Computed values

- PbBiO2Cl in Cmcm, (110) surface, 10.2 Å film: r2SCAN meta-GGA surface energy per unit area 0.43 J/m²
- MgIn3Sn2 in Cmmm, (010) surface, 7.1 Å film: r2SCAN meta-GGA surface energy per unit area 0.31 J/m²